First-principles data

compound  space group  system  functional  result
2H-WTe2  P63/mmc  sheet, 4 layers  rev-vdW-DF2  calculated smallest direct gap 1.024 eV
orthorhombic ordered In₀.₅Al₀.₅Sb  Pmn2₁  -  DFT-PBEsol  calculated band gap 0.4 eV